Simulation summary

According to HSE06, Rb$_{3}$Mn$_{2}$GeCl$_{9}$ (P$\bar{3}$m1, no. 164) has a calculated smallest direct gap of 4.15 eV.
According to HSE06, K3Sc3ZrSe8 (R-3m) has a calculated smallest direct gap of 1.86 eV, a calculated energy gap including spin-orbit interaction of 1.69 eV and a calculated SOC-corrected minimum direct gap of 1.69 eV.
According to HSE06, NaUO$_{3}$ (R3c, no. 161) has a calculated smallest direct gap of 3.81 eV.
At the HSE06 level, trigonal Cs2UCl6 (P-3m1, trigonal) shows a calculated smallest direct gap of 3.28 eV.
According to HSE06, RbBe$_{2}$PH$_{2}$ (Cmcm, no. 63) has a calculated smallest direct gap of 3.39 eV and a calculated energy gap including spin-orbit interaction of 3.28 eV.
According to HSE06, cubic perovskite SrZrO$_{3}$ has a calculated smallest direct gap of 5.27 eV and a calculated energy gap including spin-orbit interaction of 4.84 eV.
According to HSE06, Cs$_{2}$NpO$_{2}$(SO$_{4}$)$_{2}$ (P2$_{1}$/c, no. 14) has a calculated smallest direct gap of 3.45 eV.
At the r2SCAN+rVV10 level, C2O2N2Br2 (P212121) shows a calculated smallest direct gap of 3.28 eV.